formula, symmetry, system, method, result
double perovskite Sr₂ScNbO₆(010) slab, "P2₁/c, #14", 5.7 Å thin film, rev-vdW-DF2, computed band gap 3.1 eV
MgZn2S2Se, Imm2, "(100) surface, 11.7 Å film", r2SCAN+D3(BJ)-ATM, ionization potential 6.2 eV
murdochite-type Mg₆MnO₈, -, -, DFT-HSE06, computed widest gap near the Fermi level 4.238 eV; computed gap between filled and empty levels 4.238 eV; largest spin moment on one atom 2.798 μB
TiAl7, C2/m, "neutral Ti interstitial, 32-atom cell", DFT-HSE06, density of states within about 0.4 eV of the Fermi level 0.372 states/eV per atom